Calculated properties

Q: What does DFT (LDA) give for ScZrRu2 (P4/mmm)?
A: The cell volume per atom is 16.0 A^3/atom.

Task: estimate the DFT (LDA) result for Li₃LuBr₆ (R3) (remark: doubtful: it includes the strain energy of another functional's geometry).
Answer: enthalpy of formation -1.92 eV atom⁻¹

Q: What does DFT-PBEsol give for MgScGaS₄ (Imma)?
A: The CBM effective mass is 0.18 mₑ.

Task: estimate the PET-OMat-S (machine-learned potential) result for V₃Ir₅ (Amm2).
Answer: Hill-averaged shear modulus G_H 143.6 GPa, Young's modulus (Voigt–Reuss–Hill average) 368.1 GPa, VRH Poisson's ratio 0.282, v_L (polycrystal) 5.350 km s⁻¹, shear sound speed (polycrystalline) 2.950 km s⁻¹ and Debye characteristic temperature from elastic data 406.0 K

Task: estimate the r²SCAN+D4 result for NaCdAsO₄ (I4̄).
Answer: static k value 5.6

Task: estimate the DFT-r2SCAN result for Ni₇Zn (Fm3̄m).
Answer: cell volume per atom 10.7 A^3/atom

Task: estimate the M06-SX result for Si₂Sb₂TeSe₅ (P1) (at 2 GPa).
Answer: theoretical smallest valence-to-conduction band gap at the same k-point 1.086 eV

Task: estimate the DFT-PBEsol result for Cd2Ga2O5 (R3m).
Answer: elastic tensor component C44 21.23 GPa, VRH Poisson's ratio 0.422, v_L (polycrystal) 5.200 km s⁻¹, shear sound speed (polycrystalline) 1.909 km s⁻¹ and Debye characteristic temperature from elastic data 278.0 K

Q: What does HSEsol give for InGaSe2 (Cm)?
A: The theoretical bandgap is 1.37 eV.

Task: estimate the EAM (force field) result for Co₂FeAl (Fm3̄m) (-2.4% uniaxial strain parallel to [001]).
Answer: energy difference ΔE with respect to the unstrained lattice 2.332 meV per atom and applied uniaxial stress (σ > 0 for tension) -2.545 GPa

Task: estimate the PET-MAD-S 1.6 (machine-learned potential) result for RbNaCdF6 (P312).
Answer: cell volume per atom 19.2 A^3/atom

Q: What does TASK give for MgHg₃SeTe₂S (Pm) (remark: doubtful: the gap is so narrow that the bands may be crossed or inverted)?
A: The theoretical bandgap is 0.11 eV.